Computed values

Calculations on Na substituting for Fe in tetragonal FeSi2 (5.56% Na doping) with HSE06 yield an electronic DOS in a window of about ±0.4 eV centered on the Fermi energy of 0.219 states/eV per atom. Calculations on a neutral Ga antisite on the Cu site (next to 3 Ca, 3 Cu and 4 Ga) in Ca3Cu8Ga3 [P-1, no. 2] (28 atoms per supercell) with HSE06 yield an electronic DOS in a window of about ±0.4 eV centered on the Fermi energy of 0.327 states/eV per atom. With N12, we obtain for a neutral In vacancy (next to 2 As and 2 P) in In3Ga3P4As2 [Pmm2] (24-atom cell) a theoretical energy gap between occupied and unoccupied states of 0.000 eV. With SevenNet-l3i5 (machine-learned potential), we obtain for Be2Zn3SSe4 [I-4m2, no. 119] a single-crystal elastic constant C44 of 41.10 GPa, a polycrystalline Poisson's ratio ν (Hill average) of 0.303, a polycrystalline longitudinal sound velocity of 4.961 km/s, a transverse acoustic velocity vT in polycrystalline form of 2.636 km/s and an elastic Debye temperature θD of 320.8 K.